Within r²SCAN, ZrAg2Zn3 (P4/mmm) is found to have a mean Bader basin volume (Zr) of 16.7 Å³, a mean Bader basin volume (Ag) of 18.1 Å³ and a mean Bader basin volume (Zn) of 15.3 Å³.
Ca2Pt7 (R-3m) was studied in r²SCAN, where its plasma frequency equals 3.70 eV, its rms Fermi velocity equals 4.59 ×10⁵ m/s, its resistivity times mean free path equals 17.8 ×10⁻¹⁶ Ω m², its lowest plasma frequency equals 2.84 eV, its highest plasma frequency equals 4.06 eV and its resistivity times mean free path along best axis equals 15.2 ×10⁻¹⁶ Ω m².